{"compound": "a 5-layer stack of BN in Ab Bc Ab Bc Cb stacking", "system": "sites lettered from the bottom, anions in capitals", "method": "HSE06 on r2SCAN+rVV10 geometries", "remark": "not checked against measurements", "difference in mean electrostatic potential at the atomic sites (layer 2 minus layer 1, counted from the bottom) [mV]": 129.6, "difference in mean electrostatic potential at the atomic sites (layer 3 minus layer 2, counted from the bottom) [mV]": -110.1, "difference in mean electrostatic potential at the atomic sites (layer 4 minus layer 3, counted from the bottom) [mV]": 112.6, "difference in mean electrostatic potential at the atomic sites (layer 5 minus layer 4, counted from the bottom) [mV]": -18.7}
{"compound": "4-layer stack of H-MoTe2 in AbA CaC AbA BaB stacking", "system": "stacking sequence read from the bottom up, capital letters denote anions", "method": "rev-vdW-DF2 with spin-orbit coupling", "remark": "not checked against measurements", "difference in mean electrostatic potential at the atomic sites (layer 2 minus layer 1, counted from the bottom) [mV]": 62.1, "difference in mean electrostatic potential at the atomic sites (layer 3 minus layer 2, counted from the bottom) [mV]": -53.7, "difference in mean electrostatic potential at the atomic sites (layer 4 minus layer 3, counted from the bottom) [mV]": -10.2}
{"compound": "4 ML WS2 with layer sequence (AbA)(BcB)(CaC)(BcB)", "system": "stacking sequence read from the bottom up, capital letters denote anions", "method": "LDA", "remark": "not checked against measurements", "difference in mean electrostatic potential at the atomic sites (layer 2 minus layer 1, counted from the bottom) [mV]": -66.7, "difference in mean electrostatic potential at the atomic sites (layer 3 minus layer 2, counted from the bottom) [mV]": -77.7, "difference in mean electrostatic potential at the atomic sites (layer 4 minus layer 3, counted from the bottom) [mV]": 65.5}
{"compound": "4-layer stack of InSe in AbbA BccB CaaC BccB stacking", "system": "stacking sequence read from the bottom up, capital letters denote anions", "method": "r2SCAN+rVV10", "remark": "not checked against measurements", "difference in mean electrostatic potential at the atomic sites (layer 2 minus layer 1, counted from the bottom) [mV]": 12.6, "interlayer charge transfer (electrons moving from layer 1 up to layer 2) [×10¹² cm⁻²]": 0.19, "difference in mean electrostatic potential at the atomic sites (layer 3 minus layer 2, counted from the bottom) [mV]": -1.7, "interlayer charge transfer (electrons moving from layer 2 up to layer 3) [×10¹² cm⁻²]": 0.32, "difference in mean electrostatic potential at the atomic sites (layer 4 minus layer 3, counted from the bottom) [mV]": -11.5, "interlayer charge transfer (electrons moving from layer 3 up to layer 4) [×10¹² cm⁻²]": -0.22}
{"compound": "MoS2 multilayer made of 4 monolayers ordered AbA, BaB, AcA, CaC from bottom to top", "system": "stacking sequence read from the bottom up, capital letters denote anions", "method": "rev-vdW-DF2 with spin-orbit coupling", "remark": "not checked against measurements", "difference in mean electrostatic potential at the atomic sites (layer 2 minus layer 1, counted from the bottom) [mV]": 9.0, "difference in mean electrostatic potential at the atomic sites (layer 3 minus layer 2, counted from the bottom) [mV]": -61.7, "difference in mean electrostatic potential at the atomic sites (layer 4 minus layer 3, counted from the bottom) [mV]": -10.2}
{"compound": "5-layer stack of WSe2 in AbA BcB CaC BcB CbC stacking", "system": "stacking sequence read from the bottom up, capital letters denote anions", "method": "LDA", "remark": "not checked against measurements", "difference in mean electrostatic potential at the atomic sites (layer 2 minus layer 1, counted from the bottom) [mV]": -52.2, "difference in mean electrostatic potential at the atomic sites (layer 3 minus layer 2, counted from the bottom) [mV]": -63.0, "difference in mean electrostatic potential at the atomic sites (layer 4 minus layer 3, counted from the bottom) [mV]": 61.7, "difference in mean electrostatic potential at the atomic sites (layer 5 minus layer 4, counted from the bottom) [mV]": -12.1}
{"compound": "4-layer stack of GaS in AbbA BccB AbbA BccB stacking", "system": "stacking sequence read from the bottom up, capital letters denote anions", "method": "LDA", "remark": "not checked against measurements", "difference in mean electrostatic potential at the atomic sites (layer 2 minus layer 1, counted from the bottom) [mV]": -18.3, "difference in mean electrostatic potential at the atomic sites (layer 3 minus layer 2, counted from the bottom) [mV]": 24.7, "difference in mean electrostatic potential at the atomic sites (layer 4 minus layer 3, counted from the bottom) [mV]": -29.8}
{"compound": "stack of α-In2Se3-type In2S3 (fourfold side up), α-In2Se3-type In2S3 (fourfold side up) and α-In2Se3-type In2S3 (fourfold side down) (bottom to top) in AcBbA BaCcB CaAbC stacking", "system": "stacking sequence read from the bottom up, capital letters denote anions", "method": "rev-vdW-DF2 with spin-orbit coupling", "remark": "not checked against measurements; rough, as the gap is nearly or fully closed", "difference in mean electrostatic potential at the atomic sites (layer 2 minus layer 1, counted from the bottom) [mV]": 1142.5, "difference in mean electrostatic potential at the atomic sites (layer 3 minus layer 2, counted from the bottom) [mV]": -115.8}
{"compound": "stack of α-In2Se3-type Ga2Se3 (fourfold side up), α-In2Se3-type Ga2Se3 (fourfold side down) and α-In2Se3-type Ga2Se3 (fourfold side up) (bottom to top) in AcBbA BcCaB CbAaC stacking", "system": "stacking sequence read from the bottom up, capital letters denote anions", "method": "rev-vdW-DF2", "remark": "not checked against measurements", "difference in mean electrostatic potential at the atomic sites (layer 2 minus layer 1, counted from the bottom) [mV]": -14.6, "difference in mean electrostatic potential at the atomic sites (layer 3 minus layer 2, counted from the bottom) [mV]": 51.1}
{"compound": "stack of α-In2Se3 (fourfold side down), α-In2Se3 (fourfold side down) and α-In2Se3 (fourfold side up) (bottom to top) in AbBcA CbBaC AcBbA stacking", "system": "stacking sequence read from the bottom up, capital letters denote anions", "method": "HSE06 on r2SCAN+rVV10 geometries", "remark": "not checked against measurements", "difference in mean electrostatic potential at the atomic sites (layer 2 minus layer 1, counted from the bottom) [mV]": -1357.3, "difference in mean electrostatic potential at the atomic sites (layer 3 minus layer 2, counted from the bottom) [mV]": -14.1}
{"compound": "a 4-layer stack of MoSe2 in AbA BcB AbA BcB stacking", "system": "sites lettered from the bottom, anions in capitals", "method": "rev-vdW-DF2 with spin-orbit coupling", "remark": "not checked against measurements", "difference in mean electrostatic potential at the atomic sites (layer 2 minus layer 1, counted from the bottom) [mV]": -40.9, "difference in mean electrostatic potential at the atomic sites (layer 3 minus layer 2, counted from the bottom) [mV]": 49.7, "difference in mean electrostatic potential at the atomic sites (layer 4 minus layer 3, counted from the bottom) [mV]": -61.1}